DFT results

compound, case, theory, remark, "core-level F 1s binding energy (from the vacuum level of the adsorbate-free surface, calibrated to one measured line) [eV]"
bare m-HfO₂(1̄11) surface, "F atom (bonded to Si, and to Hf of the surface; F-Si 1.68 Å, F-surface Hf 2.32 Å) of intact adsorbed SiF4, θ = 0.76 nm⁻²", r2SCAN ΔSCF on r2SCAN+rVV10 geometries, "its lab check passed, but had no case like this; at best metastable, as a reacted form is lower", 692.08